alpha-quartz SiO2 (P3221), Al_Si–Li_i center, charge +1, spin 1/2, about C1 symmetry, nucleus: Si with 4 O at 1.60 to 1.64 Å, 3.85 Å from the atom with the most spin; PBEsol on HSE06 geometries (remark: HSE06, which gave the structure, may spread the hole too far; the isotropic part lacks core polarization); ²⁹Si isotropic hyperfine coupling constant 5.59 MHz; b(²⁹Si) (A∥ = a + 2b) -0.40 MHz
bare Ru(0001), band of the antisymmetric Mo-Cl stretch of Cl bonded to Mo and Ru (one mode per cell) at the reacting site after the step MoCl3* → MoCl2* + Cl* (earlier: MoCl5 dissociates at its bond to Cl, then the fragment gives Cl to the face), 1.0 nm² cell; GGA-PBEsol (remark: such values missed their lab check in r2SCAN+rVV10; other bonds also changed, which the equation doesn't show; the product may have lower forms); harmonic frequency ω 353 cm^-1